zinc titanium oxide ZnTi2O4 (space group No. 227), +2% biaxial strain in the (111) plane
functional: SOGGA
density of states within about 0.4 eV of the Fermi level: 0.575 states/eV per atom